crystal	symmetry	functional	net magnetic moment μ [μB per atom]
LaNi2Ge2	I4/mmm	DFT (PBE)	0.0